Se-site I (ISe) in ordered Mg0.125Zn0.875Se in F-43m (ordered alloy, 16e site, 4 Zn neighbours at a mean 2.47 Å) was studied in r²SCAN, where its iodine Bader net charge at a total defect charge of +1 equals -0.44 e.